Computed values

formula; space group; theory; ω_p [eV]; root-mean-square Fermi velocity [×10⁵ m/s]; resistivity–mean free path product (ρλ) [×10⁻¹⁶ Ω m²]; min. plasma freq. [eV]; ω_p,max [eV]; best-axis ρλ [×10⁻¹⁶ Ω m²]
CaIr2Ga5; Immm; r²SCAN; 4.44; 6.18; 16.1; 3.88; 5.37; 11.0
Sc7Zr2; Cmcm; r²SCAN; 2.02; 1.93; 25.2; 1.81; 2.19; 22.1
Na3Hg2IrO6; C2/m; r²SCAN; 0.77; 2.78; 254; 0.03; 1.24; 103
Ca8Cr3N8; C2/m; r²SCAN; 0.97; 1.45; 85.3; 0.81; 1.20; 55.3
Sr2Zn15Al2; R-3m; r²SCAN; 4.21; 7.50; 22.0; 4.15; 4.32; 20.6
CsV2Br6; C2/m; r²SCAN+U+rVV10; 0.35; 0.74; 336; 0.07; 0.51; 162
Zr4Fe4Si7; I4/mmm; r²SCAN; 1.58; 1.88; 40.3; 1.32; 2.01; 26.3
FeOTe; Cmmm; r²SCAN; 4.53; 4.81; 15.0; 0.89; 5.90; 8.99
LaZrPd2; P4/mmm; r²SCAN; 4.88; 4.74; 10.9; 3.83; 5.32; 9.42
CaYPtAu; Amm2; r²SCAN; 4.31; 5.03; 14.8; 3.80; 4.81; 13.1
Ni3PdGa3Al; R3; r²SCAN; 3.42; 4.44; 19.3; 3.17; 3.53; 18.2
Mg5Ag4Al4; I4/m; r²SCAN; 5.69; 8.67; 14.1; 5.20; 6.57; 11.0